Simulation summary

We ran HSE03 on hexagonal Ca5Mg (P-6m2) and found that its density of states within about 0.4 eV of the Fermi level is 0.988 states/eV per atom.
We ran DFT-PBEsol on orthorhombic InMg5 (Cmmm) and found that its density of states within about 0.4 eV of the Fermi level is 0.444 states/eV per atom.